We ran DFT (r2SCAN) on the N–Si complex (N_i–Si_C) in 4H-SiC (4H polytype, charge +1, C1 symmetry, atom: the defect's N, with 3 Si as neighbours) and found that its single-atom spring constant k_max along the stiffest direction with all other atoms clamped is 54.5 eV/Å², its self-force constant along the middle principal axis with the rest of the lattice frozen is 29.5 eV/Å² and its lowest eigenvalue of the single-atom Hessian (all other atoms frozen) is 6.18 eV/Å².